trigonal SnHf2SSe5 in P3m1, trigonal / DFT-r2SCAN / calculated lowest direct band-gap energy E_dir: 1.387 eV